Within r²SCAN, Ti_B in boron nitride (BN) (space group F-43m, #216) (M_tot = 1 μ_B at q = 0, M_tot = 2 μ_B at q = -1) (remark: such values missed their lab check) is found to have a relaxation energy (charge 0, from the geometry of charge -1) of 0.43 eV, a Huang Rhys factor (charge 0, from the geometry of charge -1) of 4.2, an effective phonon energy (charge 0, along the 0/-1 configuration coordinate) of 85 meV, a relaxation energy (charge -1, from the geometry of charge 0) of 0.41 eV, a Huang Rhys factor (charge -1, from the geometry of charge 0) of 4.0 and an effective phonon energy (charge -1, along the 0/-1 configuration coordinate) of 83 meV.
An I atom (bonded to 2 Hf of the surface) of reacted SiI4 (split into I3Si (on Hf and O) and I (on Hf)) on clean monoclinic HfO2(-111) slab (adsorbed at a surface density of 0.76 × 10¹⁴ per cm²) was studied in r2SCAN ΔSCF on r2SCAN+rVV10 geometries (remark: its lab check passed, but had no case like this; other products may be lower), where its core-level I 3d5/2 binding energy (from the vacuum level of the adsorbate-free surface, calibrated to one measured line) equals 623.95 eV.
the third transition state in the aqueous cleavage of the Zr-O bond of Zr(OH)F2-OZr(OH)3 (a cluster model of ZrO2) by F⁻ (3 further explicit waters, etchant at 1 mol/L, a path on which the metal first binds the new group; at this point: Zr-O breaks) was studied in ωB97M-V/SMD//B3LYP-D4, where its Zr-O Wiberg bond order (bond to the leaving group) equals 0.05, its intrinsic atomic orbital charge on the central Zr equals 1.88 e and its intrinsic atomic orbital charge on the leaving O equals -0.89 e.
Within HSE, interstitial hydrogen near the interface between HfSiO4 and Si(001) (0.6 Å into the Si from interface 1, the upper (001) face of Si against HfSiO4, bonded to 1 O at charge +1, bonded to 2 Hf at charge -1) (remark: one site in one model; one charge is only metastable; its depth differs with its charge; this method missed its lab check; includes rebonding) is found to have a vertical level above valence band of Si (charge 0 to +1) of 0.04 eV, a relaxation energy after the vertical transition (charge 0 to +1) of 1.90 eV and a mass-weighted displacement ΔQ between the charge states (+1/0) of 7.3 amu^½ Å.
Within r²SCAN, Mg_Ti in rutile titania is found to have a displacement of the Mg atom from the lattice site (charge 0) of 0.16 Å.
Within GGA-PBEsol, Zr diffusion along the Σ3(111)[1-10] symmetric tilt GB in fcc Cu (remark: the same calculation in r2SCAN missed its lab check) is found to have a segregation energy from its most stable site in bulk Cu (negative if bound) of 0.04 eV.
Fe_Ga–N_i in wurtzite gallium(III) nitride (space group P6_3mc, #186) (charge +1, spin 5/2, about C1 symmetry, nucleus: Ga with 4 N at 1.89 to 2.09 Å, 3.48 Å from the atom with the most spin) was studied in PBEsol on HSE06 geometries (remark: a state with opposed spins is lower; not HSE06's ground state), where its quadrupole coupling eQVzz/h of ⁶⁹Ga equals 62.7 MHz and its net spin on the atom (in its Voronoi cell) equals 0.030 electrons.
dissociation of adsorbed ZrF2 into ZrF* and F* on Al-terminated ZrAl3(110) (D0₂₃ structure) was studied in r2SCAN+rVV10//rev-vdW-DF2 (remark: this method puts whole depositions too far uphill), where its reaction energy (each species adsorbed separately) equals 0.18 eV.